formula, case, functional, remark, highest harmonic wavenumber of H [cm-1], Bader charge of H [e]
interstitial hydrogen in amorphous indium gallium zinc oxide (In:Ga:Zn = 10:1:1), "q = -1, d(H–In) = 1.98 Å, 2.01 Å, d_min(H···O) = 2.44 Å", r²SCAN, a learned potential made the glass; this method's wavenumbers just missed their lab check, 1231, -0.48
H_O (one H on an O site) in amorphous In-Ga-Zn oxide with In:Ga:Zn = 5:1:3, "q = -1, d(H–Zn) = 1.64 Å, 1.73 Å, d_min(H···O) = 2.61 Å", r²SCAN, a learned potential made the glass; this method's wavenumbers just missed their lab check, 1605, -0.46